Simulation summary

crystal  system  theory  remark  shortest Rh-Rh bond distance [Å]  d_max(Rh–Rh) [Å]  Rh(surface)-Cl(adsorbate) bond distance [Å]  Rh(surface)-W(adsorbate) bond distance [Å]
adsorbate-free Rh (111) facet  surface Rh atom (bonded to 9 Rh, and to Cl and W of the adsorbate; 0.2 Å above the adsorbate-free surface's top heavy atom) beside intact adsorbed WOCl4, coverage 1.01 per nm²  r²SCAN+rVV10  partly dissociated, with a bond stretched by over 18%; at best metastable, as a reacted form is lower  2.68  2.81  2.39  2.75